3C-SiC (F-43m) with Se on 3.12% of the Si sites (1.5×10²¹ cm⁻³), periodic array of neutral dopants, at the undoped r2SCAN lattice, site symmetry -43m, no spin-orbit coupling
functional: r2SCAN
remark: not checked against measurements; another form is close in energy, and other methods may prefer it; the Fermi level is uncertain
Fermi level above the conduction band edge: 0.827 eV

BP (F-43m) with Te on 6.25% of the P sites (2.7×10²¹ cm⁻³), periodic array of neutral dopants, at the undoped r2SCAN lattice, no spin-orbit coupling
functional: r2SCAN
remark: not checked against measurements
Fermi level above the conduction band edge (undoped host with as many electrons in jellium): 0.469 eV

MgZnO2 (Pmc21) with 6.25% of the O sites occupied by Cl (2.6×10²¹ cm⁻³), ordered alloy, periodic array of neutral dopants, site beside 2 Mg and 2 Zn, at the undoped r2SCAN lattice, site symmetry m, no spin-orbit coupling
functional: TASK on r2SCAN geometries
remark: not checked against measurements; another form is close in energy, and other methods may prefer it
Fermi level above the conduction band edge (undoped host with as many electrons in jellium): 1.511 eV

InGaZnO4 (R3m) with B on 25% of the Zn sites (3.1×10²¹ cm⁻³), crystal with Ga and Zn in separate layers, periodic array of neutral dopants, at the undoped r2SCAN lattice, site symmetry m, no spin-orbit coupling
functional: r2SCAN
remark: not checked against measurements; the host is distorted throughout the cell; another form is close in energy, and other methods may prefer it
Fermi level above the conduction band edge (undoped host with as many electrons in jellium): 1.997 eV

InSb (space group F-43m) doped with 2.3×10²⁰ cm⁻³ Si occupying 1.56% of the In sublattice, ordered neutral dopants, r2SCAN+rVV10 lattice parameters of the pristine host, spin-orbit coupling neglected
functional: LAK on r2SCAN geometries
remark: not checked against measurements; the sampled k-points may miss some valleys
Fermi level above the conduction band edge (undoped host with as many electrons in jellium): 0.762 eV

GaSb (space group F-43m) doped with 5.5×10²⁰ cm⁻³ Te occupying 3.12% of the Sb sublattice, ordered neutral dopants, r2SCAN+rVV10 lattice parameters of the pristine host, spin-orbit coupling neglected
functional: TASK on r2SCAN geometries
remark: not checked against measurements; the sampled k-points may miss some valleys
Fermi level above the conduction band edge (undoped host with as many electrons in jellium): 0.540 eV

InSb (space group F-43m) doped with 4.5×10²⁰ cm⁻³ S occupying 3.12% of the Sb sublattice, ordered neutral dopants, r2SCAN+rVV10 lattice parameters of the pristine host, spin-orbit coupling neglected
functional: LAK on r2SCAN geometries
remark: not checked against measurements; the Fermi level is uncertain; the sampled k-points may miss some valleys
Fermi level above the conduction band edge: 1.001 eV

HfS2:Br (space group P-3m1) with Br substituting 5.56% of S, [Br_S] = 1.7×10²¹ cm⁻³, neutral dopants periodically arranged in the layered bulk, cell fixed to the undoped r2SCAN+rVV10 one, spin-orbit interaction omitted
functional: r2SCAN on r2SCAN+rVV10 geometries
remark: not checked against measurements
Fermi level above the conduction band edge (undoped host with as many electrons in rigid bands): 0.186 eV
density of states at the Fermi level (undoped host with as many electrons in rigid bands): 1.6e+22 per eV per cm³

MgZnO2 (Pmc21) with Ce on 3.12% of the Mg sites (6.6×10²⁰ cm⁻³), ordered alloy, periodic array of neutral dopants, at the undoped r2SCAN lattice, no spin-orbit coupling
functional: LAK on r2SCAN geometries
remark: not checked against measurements
Fermi level above the conduction band edge: 0.720 eV

hydrogen-doped c-SrTiO3 (Pm-3m) (H on 2.08% of O sites, 1.0×10²¹ H atoms per cm³), periodic charge-neutral doping, pristine r2SCAN lattice constants, SOC not included
functional: LAK on r2SCAN geometries
remark: not checked against measurements
Fermi level above the conduction band edge: 0.144 eV

R3m-phase InGaZnO4 doped on the Zn site at V/(V + Zn) = 11.1 at.% (1.4×10²¹ V atoms/cm³), Ga and Zn on separate crystal planes, periodically arranged neutral dopants, cell fixed to the undoped r2SCAN one, spin-orbit interaction omitted
functional: r2SCAN
remark: not checked against measurements
Fermi level above the conduction band edge (undoped host with as many electrons in jellium): 1.344 eV

CdTe (F-43m) with Br on 6.25% of the Te sites (9.0×10²⁰ cm⁻³), periodic array of neutral dopants, at the undoped r2SCAN+rVV10 lattice, no spin-orbit coupling
functional: HSE06 on r2SCAN geometries
remark: not checked against measurements; the Fermi level is uncertain; the sampled k-points may miss some valleys
Fermi level above the conduction band edge: 1.195 eV

MgZnO2 (Pmc21) with 6.25% of the Mg sites occupied by Si (1.3×10²¹ cm⁻³), ordered-alloy model without spin-orbit coupling, periodic arrangement of neutral dopant atoms, undoped bulk r2SCAN cell dimensions
functional: r2SCAN
remark: not checked against measurements
Fermi level above the conduction band edge (undoped host with as many electrons in rigid bands): 1.563 eV
density of states at the Fermi level (undoped host with as many electrons in rigid bands): 3.4e+21 per eV per cm³

W-doped Zn2SnO4 (P4122) with 3.12% of the Zn sites substituted (7.7×10²⁰ cm⁻³), neutral dopants periodically arranged on sites of symmetry 2 with 6-fold oxygen coordination, undoped lattice constants from r2SCAN, SOC omitted
functional: LAK on r2SCAN geometries
remark: not checked against measurements
Fermi level above the conduction band edge (undoped host with as many electrons in jellium): 0.947 eV

wurtzite CdS (P63mc) with Al on 1.39% of the Cd sites (2.8×10²⁰ cm⁻³), periodic array of neutral dopants, at the undoped r2SCAN+rVV10 lattice, no spin-orbit coupling
functional: LAK on r2SCAN geometries
remark: not checked against measurements
Fermi level above the conduction band edge (undoped host with as many electrons in jellium): 0.625 eV

MgZnO2 (Pmc21) with 6.25% of the Mg sites occupied by Sb (1.3×10²¹ cm⁻³), ordered-alloy crystal, periodically repeated neutral dopant, fixed undoped r2SCAN cell, mirror-only (m) site, no spin–orbit coupling
functional: TASK on r2SCAN geometries
remark: not checked against measurements; another form is close in energy, and other methods may prefer it
Fermi level above the conduction band edge (undoped host with as many electrons in rigid bands): 1.021 eV
density of states at the Fermi level (undoped host with as many electrons in rigid bands): 2.3e+21 per eV per cm³

InGaZnO4 (R3m) with Ce on 11.1% of the Zn sites (1.4×10²¹ cm⁻³), crystal with Ga and Zn in separate layers, periodic array of neutral dopants, at the undoped r2SCAN lattice, no spin-orbit coupling
functional: HSE06 on r2SCAN geometries
remark: not checked against measurements
Fermi level above the conduction band edge (undoped host with as many electrons in rigid bands): 1.329 eV
density of states at the Fermi level (undoped host with as many electrons in rigid bands): 2e+21 per eV per cm³

Zr-doped Zn2SnO4 (P4122) with 3.12% of the Zn sites substituted (7.7×10²⁰ cm⁻³), neutral dopants periodically arranged on sites of symmetry 2 with 6-fold oxygen coordination, undoped lattice constants from r2SCAN, SOC omitted
functional: r2SCAN
remark: not checked against measurements; another form is close in energy, and other methods may prefer it
Fermi level above the conduction band edge (undoped host with as many electrons in rigid bands): 1.380 eV
density of states at the Fermi level (undoped host with as many electrons in rigid bands): 2.2e+21 per eV per cm³

MgZnO2 (Pmc2₁) with 3.12% Ce on the Zn site, 6.6×10²⁰ Ce atoms/cm³, ordered-alloy model without spin-orbit coupling, periodic arrangement of neutral dopant atoms, undoped bulk r2SCAN cell dimensions
functional: LAK on r2SCAN geometries
remark: not checked against measurements
Fermi level above the conduction band edge (undoped host with as many electrons in jellium): 0.741 eV

In2O3 (Ia-3) with Ge on 1.56% of the In sites (4.8×10²⁰ cm⁻³), periodic array of neutral dopants, site beside 6 O, at the undoped r2SCAN lattice, site symmetry -3, no spin-orbit coupling
functional: LAK on r2SCAN geometries
remark: not checked against measurements; another form is close in energy, and other methods may prefer it
Fermi level above the conduction band edge (undoped host with as many electrons in jellium): 0.814 eV

Sn-doped GaP (F-43m, 6.25% of Ga sites substituted, 1.5×10²¹ cm⁻³), periodic charge-neutral doping, pristine r2SCAN lattice constants, SOC not included
functional: HSE06 on r2SCAN geometries
remark: not checked against measurements; the sampled k-points may miss some valleys
Fermi level above the conduction band edge (undoped host with as many electrons in jellium): 0.354 eV

P63mc AlN containing 1.3×10²¹ cm⁻³ of O_N substitutional defects (2.78% of N sites), periodic charge-neutral doping, pristine r2SCAN lattice constants, SOC not included
functional: HSE06 on r2SCAN geometries
remark: not checked against measurements; the sampled k-points may miss some valleys
Fermi level above the conduction band edge (undoped host with as many electrons in jellium): 0.881 eV

Zn2SnO4 (P4122) with W on 12.5% of the Zn sites (3.1×10²¹ cm⁻³), periodic array of neutral dopants, site beside 6 O, at the undoped r2SCAN lattice, site symmetry 2, no spin-orbit coupling
functional: r2SCAN
remark: not checked against measurements
Fermi level above the conduction band edge (undoped host with as many electrons in rigid bands): 1.912 eV
density of states at the Fermi level (undoped host with as many electrons in rigid bands): 3.6e+21 per eV per cm³

R3m-phase InGaZnO4 doped on the Zn site at As/(As + Zn) = 11.1 at.% (1.4×10²¹ As atoms/cm³), crystal with Ga and Zn in separate layers, ordered array of neutral dopants, lattice fixed at undoped r2SCAN, site symmetry 1, no SOC
functional: HSE06 on r2SCAN geometries
remark: not checked against measurements; another form is close in energy, and other methods may prefer it
Fermi level above the conduction band edge (undoped host with as many electrons in rigid bands): 1.329 eV
density of states at the Fermi level (undoped host with as many electrons in rigid bands): 2e+21 per eV per cm³

Si3Ge (P-4m2) with Bi on 0.521% of the Si sites (1.9×10²⁰ cm⁻³), ordered alloy, periodic array of neutral dopants, site beside 2 Si and 2 Ge, at the undoped r2SCAN lattice, site symmetry mm2, no spin-orbit coupling
functional: LAK on r2SCAN geometries
remark: not checked against measurements; another form is close in energy, and other methods may prefer it; the sampled k-points may miss some valleys
Fermi level above the conduction band edge (undoped host with as many electrons in jellium): 0.200 eV

InN:O (P6₃mc) with [O] = 4.5×10²⁰ cm⁻³ (1.39% of N sites), periodic charge-neutral doping, pristine r2SCAN lattice constants, SOC not included
functional: LAK on r2SCAN geometries
remark: not checked against measurements
Fermi level above the conduction band edge: 1.175 eV

tin-doped c-BN (F-43m) (Sn on 6.25% of B sites, 5.3×10²¹ Sn atoms per cm³), periodic charge-neutral doping, pristine r2SCAN lattice constants, SOC not included
functional: LAK on r2SCAN geometries
remark: not checked against measurements
Fermi level above the conduction band edge (undoped host with as many electrons in jellium): 1.112 eV